NaAgPo (P4/nmm) was studied in PET-MAD-S 1.6 (machine-learned potential), where its atomic volume equals 27 Å³ per atom.
Mg1 O2 (Pa-3, cubic) was studied in MS-PBEl, where its atomic volume equals 10 Å³ per atom.